compound & symmetry & case & theory & remark & result \\
\hline
gas-phase reaction SnCl3(NEt2) → SnCl2(NEt2) + Cl & - & - & PBE0-D3(BJ) & - & Sn-Cl distance to the leaving ligand in the reactant 2.321 Å; total Wiberg-Mayer bond order to the leaving ligand 0.79; relaxed force constant of the bond that breaks 218 N/m; Bader charge on the leaving ligand in the reactant -0.56 e; electronic dissociation energy to unrelaxed fragments 359 kJ/mol \\
CoH(PF$_{3}$)$_{2}$* → CoH(PF$_{3}$)* + PF$_{3}$* on Si-terminated CoSi$_{2}$(111) & - & - & harmonic transition-state theory on rev-vdW-DF2 & this method missed its lab check on barriers & log10 of the forward rate constant in s⁻¹ (200 °C) 5.5; log10 of the forward rate constant in s⁻¹ (300 °C) 6.7; log10 of the forward rate constant in s⁻¹ (400 °C) 7.5; log10 of the backward rate constant in s⁻¹ (300 °C, per site at unit coverages) -0.8 \\
RuAl & No. 221 & suspended (111)-oriented film, 0.78 nm in thickness,, 9 atomic layers, both faces Al-terminated, with 6.5 N atoms/nm² adsorbed in an ordered layer on the top face, 300 K, current along [10-1], by projection on atomic spheres & r2SCAN & the adsorbed layer is unstable against desorbing as molecules & share of the ballistic conductance (layer 6 from the top, Ru) 14.9 %; share of the ballistic conductance (layer 7 from the top, Al) 1.3 %; share of the ballistic conductance (layer 8 from the top, Ru) 37.0 %; share of the ballistic conductance (layer 9 from the top, Al) 4.5 % \\
gaseous SnFBr & - & name: bromofluorotin & r2SCAN-D4//ωB97X-D3(BJ) & not checked against measurements & vertical ionization energy 10.10 eV; adiabatic ionization energy 9.98 eV; vertical electron affinity 1.29 eV; adiabatic electron affinity 1.49 eV; anion vertical detachment energy 1.60 eV \\
4H-SiC & - & $\mathrm{Va_{C}}$-$\mathrm{As_{Si}}$ complex, 4H polytype, charge 0, spin 1/2, on the hexagonal site of Si and the quasi-cubic site of C, about Cs symmetry, nucleus: As with 3 C at 1.97 to 2.01 Å, part of the defect, 3.07 Å from the atom with the most spin & HSE06 & the isotropic part lacks core polarization; in a test radical the isotropic part was over 25% off the all-electron value & isotropic ⁷⁵As hyperfine coupling a 23.9 MHz; axial ⁷⁵As hyperfine coupling b (A∥ = a + 2b) -7.58 MHz \\
O vacancy with added N near the amorphous HfO$_{2}$/amorphous In$_{2}$O$_{3}$ interface & - & 0.0 Å into the amorphous HfO2 from interface 1 & HSE06 & one site in one model; a metastable level; this method missed its lab check & transition level above valence band of amorphous In2O3 (0/-1) 1.56 eV \\
amorphous multicomponent oxide with In, Ga and Zn cations in a mole ratio of 2:1:1 & - & In atom (neighbours O at 2.08, 2.08, 2.18, 2.18 and 2.55 Å; nearest metal Zn at 3.18 Å; 4.01 Å from the defect) at an O vacancy (charge +1; the missing O was bonded to 3 In and 1 Ga; nearest metals In at 1.9 Å, In at 2.0 Å, Ga at 2.4 Å, In at 2.8 Å and Zn at 3.3 Å) & HSE06 on r2SCAN geometries & not checked against measurements; a learned potential made the glass; it may ionize in a larger cell; this method's Ga and In couplings were 30 to 70% too small in two measured radicals; the isotropic part lacks core polarization; this form is never the stable one in HSE06 & isotropic ¹¹⁵In hyperfine coupling 88.0 MHz; principal ¹¹⁵In hyperfine value (smallest in size) 86.0 MHz; principal ¹¹⁵In hyperfine value (middle in size) 86.0 MHz; principal ¹¹⁵In hyperfine value (largest in size) 91.0 MHz \\
amorphous TiO$_{2}$ with 4.1 OH/nm² & - & reaction O-H* + HfCl4 → O-HfCl3* + HCl at a full inhibitor layer of acetic acid (bound by AcOH + OH* → C2H3O2* + H2O; 4.1 per nm²), less one molecule per cell,, 1.46 nm² cell, gas at 10 Pa & transition-state theory on r2SCAN+rVV10 & not checked against measurements; one patch of a glass that a learned potential made; with estimated vibrations & log10 of the rate constant of desorption of the gaseous product in s⁻¹ (250 °C) 13.0; log10 of the reaction probability per collision (250 °C) 0.0 \\
Ag & No. 225 & La_Ag at the (111) intrinsic stacking fault & PBEsol on rescaled r2SCAN geometries (VASP) & not checked against measurements & segregation energy (on the site nearest the fault plane, negative if bound) -0.045 eV \\
amorphous InGaZnO4 (cooled at 270 K/ps) & - & O atom (bonded to 2 In and 1 Ga; 3.26 Å from the defect) at an O vacancy holding one H (charge +1; as H on metal; the missing O was bonded to 2 In and 2 Zn; nearest metals Zn at 1.7 Å, Zn at 2.0 Å, In at 2.1 Å, In at 3.0 Å and In at 3.5 Å) & HSE06 on r2SCAN geometries & such values missed their lab check; a learned potential made the glass & quadrupole coupling C_Q of ¹⁷O 5.02 MHz \\
V_O defect in amorphous In-Ga-Zn oxide, In/Ga/Zn = 1/1/2 & - & 162-atom sample no. 8 & HSE06 + transition-state theory with r2SCAN prefactors & a learned potential made the glass; not checked against measurements; corrected for the glass's own relaxation & activation energy of the defect's diffusivity (charge +2, 100 to 400 °C) 0.99 eV; log10 of the diffusivity's Arrhenius prefactor in cm²/s (charge +2, 100 to 400 °C) -2.3 \\
amorphous multicomponent oxide with In, Ga and Zn cations in a mole ratio of 10:1:1 & - & O atom (bonded to 3 In and 1 Ga at 1.97 to 2.26 Å), defect-free, quenched sample 3 & r2SCAN with semicore states & such values missed their lab check; a learned potential made the glass & quadrupole coupling C_Q of ¹⁷O 1.59 MHz \\
gas-phase dissociative ionization e⁻ + ZrCpMe → ZrCp + CH3⁺ + 2 e⁻ & - & - & r2SCAN-D4//ωB97X-D3(BJ) & not checked against measurements; a ground state's spin is unsure & thermochemical threshold energy at 0 K 12.98 eV \\
OH/H-terminated Ge(100)-(2×1) (one of each per dimer, all OH on the same side of the dimer row) & - & band of the symmetric C-H stretch of CH3 bonded to C (3 modes per cell) at the reacting site after the step O-H* + Hf(NEtMe)4 → O-Hf(NEtMe)3* + HNEtMe, 1.3 nm² cell & r2SCAN+rVV10 & the product may have lower forms & harmonic wavenumber of the band's lowest mode 2990 cm-1; harmonic wavenumber of the band's highest mode 3013 cm-1 \\
amorphous multicomponent oxide with In, Ga and Zn cations in a mole ratio of 3:2:1 & - & O vacancy (charge +1; the missing O was bonded to 2 In and 2 Ga; nearest metals Ga at 1.8 Å, Ga at 1.9 Å, In at 2.2 Å, In at 2.4 Å and Ga at 3.5 Å) & HSE06 on r2SCAN geometries & not checked against measurements; a learned potential made the glass; this form is never the stable one in HSE06 & standard deviation of the whole ESR pattern from In, Ga and H hyperfine splittings 38.4 mT; standard deviation of the whole ESR pattern from In, Ga and H hyperfine splittings (without the nucleus that adds most) 22.8 mT; participation ratio of the spin (as a share of a cell of about 170 atoms) 0.050 \\
La$_{4}$Rh$_{3}$ & No. 220 & r2SCAN structure & LAK + Boltzmann transport with a constant mean free path & the same calculation in r2SCAN missed its lab check & ordinary weak-field Hall coefficient at 295 K (negative if electron-like) -1.83 ×10⁻¹⁰ m³/C \\